cobalt disilicide (CoSi₂) in Fm3̄m, No. 225, cleavage along a (111) plane decorated with H interstitials, fluorite-type structure, 2.05 H per nm² or 1 per 4 primitive cells of the plane, neutral cell, cut between atomic planes 1.53 Å apart, with Si outermost on both sides / r2SCAN (remark: not checked against measurements) / change in relaxed work of separation per H atom (bulk-to-surface segregation energy, negative if embrittling) -1.38 eV / relative shift of the relaxed separation work from the pure-crystal value -13.5 % / relaxed W_sep (total for the two surfaces) 2.91 J/m^2